Computed values

Crystal & Symmetry & Case & Method & Remark & Result \\
\hline
monoclinic Ca5SSeTe3 & No. 8 & - & DFT-r2SCAN & without LO-TO splitting & top zone-centre optical mode 227 cm^-1 \\
tetragonal Fr2I5NbSe & No. 107 & fixed Fr2NbSeBr5 cell & revM06 & - & computed smallest direct gap 2.983 eV \\
TaRuAl & P-62m & - & DFT-PBEsol & - & elastic stiffness constant C33 298.4 GPa; elastic stiffness constant C44 82.58 GPa; ν (Hill average) 0.335; longitudinal wave speed c_L in a polycrystal 5.378 km s⁻¹; polycrystalline transverse sound velocity 2.681 km s⁻¹; θ_D from elastic constants 360.8 K \\
BaSrO4 & Cmmm & -0.5% biaxial strain in the (100) plane & MACE-MPA-0 (machine-learned potential) & - & strain-induced change in total energy 0.425 meV/atom; mean in-plane normal stress in the tension-positive convention -0.849 GPa \\
cubic AuCoHfZn & No. 216 & - & PET-OMat-S (machine-learned potential) & not the ground state & formation energy -0.28 eV per atom \\
Sr2Mg2Ag4AlIn3 & Cm & - & DFT-PBEsol & - & V/N 23.6 Å³/atom \\
monoclinic CsH5K4 & No. 12 & -1% isotropic strain within the (001) plane & GW (G0W0@PBEsol) & - & computed smallest direct gap 5.090 eV \\
AgHgAsO4 & I-4 & - & DFT-r2SCAN & doubtful: two programs disagree under PBEsol & formation energy -0.80 eV per atom \\
HfAg2 & P4/nmm & at 5 GPa & DFT-r2SCAN & - & V/N 18.2 Å³/atom \\
YNiBi & P63/mmc & - & PET-OMat-S (machine-learned potential) & - & lowest zone-center optical phonon frequency (negative if imaginary) -87.64 cm^-1 \\
alpha-germanium telluride & No. 160 & uniaxially strained by -1% along [1-100] & MACE-MPA-0 (machine-learned potential) & - & lowest zone-center optical phonon frequency (negative if imaginary) 108.4 cm^-1 \\
Al7N2P4As & R3m & - & DFT-r2SCAN & - & lowest zone-center optical phonon frequency (negative if imaginary) 53.70 cm^-1 \\
LiCa2AgCl6 & R3 & - & r²SCAN+D4 & - & electron effective mass m* 0.52 m0 \\
monoclinic NNb3P3Ta & No. 8 & - & DFT-PBEsol & - & formation energy -0.99 eV per atom \\
orthorhombic CsF4LiRb2 & No. 44 & - & r²SCAN+D3(BJ) & - & harmonic average of the effective mass of holes over crystal directions 3.939 m0 \\
orthorhombic Hg2SeTe2Zn & No. 44 & uniaxially strained by -3.6% along [100] & DFT-PBEsol & - & lowest zone-center optical phonon frequency (negative if imaginary) 16.39 cm^-1 \\